Computed values

Task: estimate the DFT-r2SCAN result for a SrIr4B4(110) slab (space group P4_2/n).
Answer: surface energy 1.58 J/m2

Task: estimate the DFT-r2SCAN result for Hf5AuSn3 (space group P6_3/mcm) (non-spin-polarized).
Answer: energy of formation -0.47 eV/atom

Q: What does derived from the RPA on the volume (on r2SCAN's orbitals) give for LaTh3Bi4 (space group Cmmm)?
A: The mass of Th per volume by the RPA is 4.30 g/cm³.

Q: What does DFT-r2SCAN give for Sr2(O2)F2 (space group C2/m)?
A: The bulk modulus is 78 GPa.

Q: What does DFT-HSE06 give for RbNaCdO2 (space group C2/c)?
A: The calculated band gap is 2.57 eV.

Task: estimate the DFT-r2SCAN result for BaP8 (space group P-1).
Answer: density 3.15 g/cm³, energy above competing phases 3 meV/atom and cohesive energy 3.64 eV/atom

Task: estimate the DFT-r2SCAN result for Si3As4 (space group I-42m).
Answer: volume 21.8 Å³/atom

Q: What does r2SCAN+rVV10 give for LiNiSbO4 (space group Imma)?
A: The energy of formation is -1.70 eV/atom.

Task: estimate the HSE06 with spin-orbit coupling result for MgCdZn2Te4 (space group I-42m).
Answer: excess of the least direct gap over the band gap by HSE06 with spin-orbit coupling 0.00 eV and narrowing of HSE06's band gap by spin-orbit coupling 0.30 eV

Q: What does DFT-HSE06 give for Tl2BiSbTe4 (space group R-3m)?
A: The calculated band gap is 0.49 eV.

Q: What does DFT-HSE06 give for MoBr2Cl2 (space group P2/c)?
A: The calculated least direct gap is 1.08 eV.

Task: estimate the G0W0@r2SCAN result for Tl8S3I2 (space group C2/m).
Answer: least direct gap by G0W0 from r2SCAN 1.83 eV and excess of the least direct gap over the band gap by G0W0 from r2SCAN 0.09 eV